Simulation summary

DFT (r2SCAN) gives a (10$\bar{1}$1) slab of Cu$_3$MgFe$_2$O$_8$ (R$\bar{3}$m, no. 166) (outermost layer a half layer of Cu, subsurface Fe) a surface energy of 1.6 J m⁻². r²SCAN+rVV10 with HSE06 band edges predicts that interstitial Li in β-V2O5 (P21/m) (in equilibrium with the phases into which the crystal would decompose) (remark: further charges may be stable) has a formation energy with the Fermi level at midgap of -0.61 eV. hybrid DFT (HSE06) gives a (10$\bar{1}$1) slab of Ba$_7$Zr(BO$_3$)$_6$ (R$\bar{3}$, no. 148) (outermost layer BO, subsurface O, from the bulk band edges) an ionization potential of 6.7 eV. hybrid DFT (HSE06) gives a random solid solution of Mg$_{0.5}$Zn$_{0.5}$GeAs$_2$ (I$\bar{4}$2d, no. 122) an E$_g$ to the CB edge at the BZ-boundary k-point (0.5, 0.5, 0) of 1.54 eV. hybrid DFT (HSE06) gives a (110) slab of Cu$_2$ZnGeSe$_4$ (I$\bar{4}$, no. 82) (outermost layer CuZnSe$_2$, subsurface CuGeSe$_2$, from the bulk band edges) a CBM depth below vacuum of 5.2 eV. r²SCAN with HSE06 band edges gives Mn on Sc's site in Sc6WO12 (R-3) (remark: further charges may be stable) a no. of unpaired e⁻ (charge +2) of 2, a no. of unpaired e⁻ (charge +1) of 3, a no. of unpaired e⁻ (charge 0) of 4 and a no. of unpaired e⁻ (charge -1) of 5. hybrid DFT (HSE06) gives a complex of the F interstitial and a substitutional B impurity at the Ga site (F$_{i}$–B$_{Ga}$) in hexagonal GaN (remark: B_Ga–F_i(+1) can rearrange into a lower defect; B_Ga–F_i can rearrange into a lower defect; the host may rearrange around B_Ga–F_i(+1); shallow levels aren't counted) a max. stable charge state of 1 e. hybrid DFT (HSE06) predicts that interstitial H in La3Mo4O16F (P-1) has a transition level ε(0/+) measured from the VBM of 3.70 eV, a transition level ε(0/+) measured down from the CBM of 1.39 eV, a transition level ε(−/0) measured from the VBM of 4.76 eV and a transition level ε(−/0) measured down from the CBM of 0.33 eV. hybrid DFT (HSE06) gives a (001) slab of orthorhombic CaHfO$_3$ (Pnma, no. 62) (outermost layer 2 O, subsurface O, from the bulk band edges) a CBM depth below vacuum of 0.9 eV. DFT (r2SCAN) gives a random alloy of Cu2CdSnSe0.417S3.583 (I-42m) an enthalpy of mixing of 1.8 meV/atom, a mixing enthalpy interaction parameter of 0.039 eV per shared site, a ρ of 4.88 g cm⁻³ and an excess volume relative to Vegard's law of 0.0 %. r²SCAN with HSE06 band edges gives a substitutional N impurity at the Ge site (N$_{Ge}$) in Ga$_2$GeSe (I$\bar{4}$2d, no. 122) (in the growth that favours it most) a formation energy with the Fermi level at midgap of 1.88 eV. r²SCAN with HSE06 band edges gives a substitutional Li impurity at the Ca site (Li$_{Ca}$) in K2NiF4-type Ca$_2$SiO$_4$ (remark: further charges may be stable) a no. of unpaired e⁻ (charge 0) of 1 and a no. of unpaired e⁻ (charge -1) of 0.00.